Simulation summary

compound; symmetry; theory; result; expt.
VB; Fm-3m, no. 225; DFT (r2SCAN); energy of formation -0.49 eV/atom; VB (Cmcm): formation enthalpy -138.49 kJ/mol (298 K)
Ni2GaS3; Cc, no. 9; DFT (r2SCAN); volume 17.7 Å³/atom; -